DFT results

With r²SCAN, we obtain for Zn₄MnOS₄ in Cm, monoclinic (T = 300 K) a lattice thermal conductivity κ_L of an individual 100 nm crystallite along the a axis of 5.1 W m⁻¹ K⁻¹, a κ_L ∥ b (within one 100 nm grain) of 5.7 W m⁻¹ K⁻¹ and an intragranular κ_lat along the c axis (grain size 100 nm) of 4.8 W m⁻¹ K⁻¹.

With r2SCAN+U, we obtain for MgScMoO₄ in Imma, orthorhombic (T = 600 K) a lattice thermal conductivity κ_L of an individual 100 nm crystallite along the a axis of 7.8 W m⁻¹ K⁻¹, a κ_L ∥ b (within one 100 nm grain) of 7.4 W m⁻¹ K⁻¹ and an intragranular κ_lat along the c axis (grain size 100 nm) of 7.5 W m⁻¹ K⁻¹.

Calculations on LiLaO₂ in P2₁/c, monoclinic (T = 300 K) with r²SCAN yield a lattice thermal conductivity κ_L of an individual 100 nm crystallite along the a axis of 2.1 W m⁻¹ K⁻¹, a κ_L ∥ b (within one 100 nm grain) of 2.0 W m⁻¹ K⁻¹ and an intragranular κ_lat along the c axis (grain size 100 nm) of 2.2 W m⁻¹ K⁻¹.

Calculations on LaAgGeTe3 in P21/m (at 300 K) with r2SCAN+rVV10 yield a lattice thermal conductivity κ_L of an individual 100 nm crystallite along the a axis of 0.57 W m⁻¹ K⁻¹, a κ_L ∥ b (within one 100 nm grain) of 1.1 W m⁻¹ K⁻¹ and an intragranular κ_lat along the c axis (grain size 100 nm) of 0.61 W m⁻¹ K⁻¹.

Calculations on NdZnPO in R3̄m, rhombohedral (T = 600 K) with r²SCAN yield a lattice thermal conductivity κ_L of an individual 100 nm crystallite along the a axis of 3.6 W m⁻¹ K⁻¹, a κ_L ∥ b (within one 100 nm grain) of 3.6 W m⁻¹ K⁻¹ and an intragranular κ_lat along the c axis (grain size 100 nm) of 1.7 W m⁻¹ K⁻¹.

Calculations on Zn₂SnSe₄ in I4̄2m, tetragonal (T = 300 K) with r2SCAN+rVV10 yield a lattice thermal conductivity κ_L of an individual 100 nm crystallite along the a axis of 2.7 W m⁻¹ K⁻¹, a κ_L ∥ b (within one 100 nm grain) of 2.7 W m⁻¹ K⁻¹ and an intragranular κ_lat along the c axis (grain size 100 nm) of 3.9 W m⁻¹ K⁻¹.

Calculations on CrSbSe₄ in C2/m, monoclinic (T = 300 K) with r2SCAN+rVV10 (remark: metallic, and in good metals electrons carry most of the heat; the lattice part leaves out scattering by electrons, so may be too high) yield a lattice thermal conductivity κ_L of an individual 100 nm crystallite along the a axis of 1.0 W m⁻¹ K⁻¹, a κ_L ∥ b (within one 100 nm grain) of 9.9 W m⁻¹ K⁻¹ and an intragranular κ_lat along the c axis (grain size 100 nm) of 7.7 W m⁻¹ K⁻¹.

With r2SCAN+U, we obtain for MnGaTeO6 in C2/c (at 600 K) a lattice thermal conductivity κ_L of an individual 100 nm crystallite along the a axis of 4.2 W m⁻¹ K⁻¹, a κ_L ∥ b (within one 100 nm grain) of 3.2 W m⁻¹ K⁻¹ and an intragranular κ_lat along the c axis (grain size 100 nm) of 2.7 W m⁻¹ K⁻¹.

Calculations on KV3O8 in P21/m (at 300 K) with r²SCAN yield a lattice thermal conductivity κ_L of an individual 100 nm crystallite along the a axis of 2.0 W m⁻¹ K⁻¹, a κ_L ∥ b (within one 100 nm grain) of 1.6 W m⁻¹ K⁻¹ and an intragranular κ_lat along the c axis (grain size 100 nm) of 0.73 W m⁻¹ K⁻¹.

Calculations on Sr2P2TeO9 in P-1 (at 600 K) with r²SCAN yield a lattice thermal conductivity κ_L of an individual 100 nm crystallite along the a axis of 0.85 W m⁻¹ K⁻¹, a κ_L ∥ b (within one 100 nm grain) of 1.1 W m⁻¹ K⁻¹ and an intragranular κ_lat along the c axis (grain size 100 nm) of 0.95 W m⁻¹ K⁻¹.

With r2SCAN+U, we obtain for BaFe₂(PO₄)₂ in P1, triclinic (T = 300 K) a lattice thermal conductivity κ_L of an individual 100 nm crystallite along the a axis of 2.9 W m⁻¹ K⁻¹, a κ_L ∥ b (within one 100 nm grain) of 3.0 W m⁻¹ K⁻¹ and an intragranular κ_lat along the c axis (grain size 100 nm) of 1.5 W m⁻¹ K⁻¹.

Calculations on Mg2Co3O8 in P63mc (at 600 K) with r2SCAN+U yield a lattice thermal conductivity κ_L of an individual 100 nm crystallite along the a axis of 8.9 W m⁻¹ K⁻¹, a κ_L ∥ b (within one 100 nm grain) of 8.9 W m⁻¹ K⁻¹ and an intragranular κ_lat along the c axis (grain size 100 nm) of 3.6 W m⁻¹ K⁻¹.

Calculations on tetragonal CsAuBr₃ perovskite (T = 300 K) with r2SCAN+rVV10 yield a lattice thermal conductivity κ_L of an individual 100 nm crystallite along the a axis of 0.36 W m⁻¹ K⁻¹, a κ_L ∥ b (within one 100 nm grain) of 0.36 W m⁻¹ K⁻¹ and an intragranular κ_lat along the c axis (grain size 100 nm) of 0.30 W m⁻¹ K⁻¹.

Calculations on Ca₂GaRuO₆ in P2₁/c, monoclinic (T = 600 K) with r²SCAN yield a lattice thermal conductivity κ_L of an individual 100 nm crystallite along the a axis of 3.1 W m⁻¹ K⁻¹, a κ_L ∥ b (within one 100 nm grain) of 3.1 W m⁻¹ K⁻¹ and an intragranular κ_lat along the c axis (grain size 100 nm) of 3.3 W m⁻¹ K⁻¹.

With r²SCAN, we obtain for Mg₃HgO₄ in Cmmm, orthorhombic (T = 300 K) a lattice thermal conductivity κ_L of an individual 100 nm crystallite along the a axis of 2.6 W m⁻¹ K⁻¹, a κ_L ∥ b (within one 100 nm grain) of 2.5 W m⁻¹ K⁻¹ and an intragranular κ_lat along the c axis (grain size 100 nm) of 4.2 W m⁻¹ K⁻¹.

With r2SCAN+rVV10, we obtain for RhPS₄ in P1̄, triclinic (T = 600 K) a lattice thermal conductivity κ_L of an individual 100 nm crystallite along the a axis of 8.1 W m⁻¹ K⁻¹, a κ_L ∥ b (within one 100 nm grain) of 0.56 W m⁻¹ K⁻¹ and an intragranular κ_lat along the c axis (grain size 100 nm) of 0.73 W m⁻¹ K⁻¹.